compound	symmetry	system	functional	remark	result
Mo3Se4Te4V	#156	neutral molybdenum vacancy defect (Va_Mo) (site 1 of 3), 36-atom host supercell	r2SCAN+rVV10	-	M_tot per cell 3.006 Bohr magnetons; max. atomic spin moment ms 1.115 Bohr magnetons
Ta2CrS6 (tantalum chromium sulfide)	#12	neutral tantalum vacancy defect (VTa), 36-atom host supercell	HSE	-	M_tot per cell 11 Bohr magnetons; max. atomic spin moment ms 2.874 Bohr magnetons
GaSe (gallium selenide)	-	selenium-site arsenic (AsSe) in a sheet, 1 of 18 replaced	GGA-PBEsol	-	M_tot per cell 1 Bohr magnetons; max. atomic spin moment ms 0.160 Bohr magnetons
cubic O3SrTi	-	titanium-site tungsten (WTi), 1 of 8 replaced	LDA	doubtful: the moment doesn't fit the electron count, so bands are partly filled on this k-mesh	M_tot per cell 0.707 Bohr magnetons; max. atomic spin moment ms 0.203 Bohr magnetons
w-BN	P63mc	Ni substituting for B, 1 in 36	GGA-PBEsol	-	M_tot per cell 3 Bohr magnetons; max. atomic spin moment ms 1.444 Bohr magnetons
OSU	#129	sulfur-site phosphorus (PS), 1 of 8 replaced	optPBE-vdW	-	M_tot per cell 14.44 Bohr magnetons; max. atomic spin moment ms 1.887 Bohr magnetons
In4SSe3	-	neutral indium vacancy defect (VIn) (site 8 of 8) in a sheet, 32-atom host supercell	r²SCAN	doubtful: the cells may differ in a second way, such as a distortion that only some of them made, so their differences needn't come from the stated change	M_tot per cell 1 Bohr magnetons; max. atomic spin moment ms 0.206 Bohr magnetons
Al2SeTe	#156	aluminum-site cadmium (CdAl) (site 2 of 4), 1 of 16 replaced	rev-vdW-DF2	doubtful: the moment doesn't fit the electron count, so bands are partly filled on this k-mesh	M_tot per cell 0.550 Bohr magnetons; max. atomic spin moment ms 0.025 Bohr magnetons
tetragonal MoO4Sr	-	strontium-site silver (AgSr), 1 of 4 replaced	N12	-	M_tot per cell 1 Bohr magnetons; max. atomic spin moment ms 0.331 Bohr magnetons
TiSi2-type Al2Ru	-	ruthenium-site vanadium, 1 of 8 replaced	r²SCAN	-	M_tot per cell 2.969 Bohr magnetons; max. atomic spin moment ms 2.099 Bohr magnetons
AgGaP2Se6	P-31c	Cd substituting for Ga, 1 in 4	LDA	doubtful	M_tot per cell 0.000 Bohr magnetons; max. atomic spin moment ms 0.000 Bohr magnetons
Cu2ZnO4 (copper zinc oxide)	#15	neutral antisite copper on the zinc sublattice (CuZn), 28-atom host supercell	GGA-PBEsol	doubtful: it relaxed to a cell whose proportions differ from the given one's by over 8%	M_tot per cell 0.999 Bohr magnetons; max. atomic spin moment ms 0.469 Bohr magnetons
Al2AsIn2P3	#42	arsenic-site tin (SnAs), 1 of 4 replaced	GGA-PBEsol	doubtful	M_tot per cell 0.413 Bohr magnetons; max. atomic spin moment ms 0.063 Bohr magnetons
1T-CrTe2	P-3m1	neutral H interstitial, 27-atom cell	r²SCAN	doubtful	M_tot per cell 23.23 Bohr magnetons
chalcopyrite As2MgSi	#122	arsenic-site tin (SnAs), x_Sn = 12.5%	vdW-DF-cx	-	M_tot per cell 0.924 Bohr magnetons; max. atomic spin moment ms 0.242 Bohr magnetons
GaMg2N4Sb	#31	magnesium-site gold (AuMg), 1 of 8 replaced	EV93	-	M_tot per cell 0.998 Bohr magnetons; max. atomic spin moment ms 0.312 Bohr magnetons
cubic RbNiF3	Pm-3m	Li substituting for Ni, 1 in 6	GGA-PBEsol	doubtful: the moment doesn't fit the electron count, so bands are partly filled on this k-mesh	M_tot per cell 1.342 Bohr magnetons; max. atomic spin moment ms 1.594 Bohr magnetons
Ba4Ta2O9	P63/m	Br substituting for O (4-fold site), 1 in 18	r2SCAN+rVV10	-	M_tot per cell 1 Bohr magnetons
MgO2 (magnesium oxide)	#205	magnesium-site bromine (BrMg), 1 of 8 replaced	LAK	-	M_tot per cell 3 Bohr magnetons; max. atomic spin moment ms 1.173 Bohr magnetons
LuO2 (lutetium oxide)	#12	oxygen-site arsenic (AsO) (next to 1 O), 1 of 16 replaced	r²SCAN	-	M_tot per cell 1 Bohr magnetons; max. atomic spin moment ms 0.152 Bohr magnetons
MgZn7O8 (magnesium zinc oxide)	#8	neutral zinc vacancy defect (VZn) (site 1 of 7), 32-atom host supercell	r2SCAN+rVV10	-	M_tot per cell 1.913 Bohr magnetons; max. atomic spin moment ms 0.412 Bohr magnetons
CaGa4O7 (calcium gallium oxide)	#15	gallium-site zinc (ZnGa) (site 2 of 2), 1 of 8 replaced	PBEsol+D3	-	M_tot per cell 1 Bohr magnetons; max. atomic spin moment ms 0.260 Bohr magnetons
LiPo2Y	#166	neutral yttrium vacancy defect (VY), 28-atom host supercell	r²SCAN	doubtful	M_tot per cell 1 Bohr magnetons
Ba4N2HBr	R-3m	neutral Ba vacancy (6-fold site), 32-atom cell	r2SCAN+D3(BJ)-ATM	-	M_tot per cell 2 Bohr magnetons; max. atomic spin moment ms 0.632 Bohr magnetons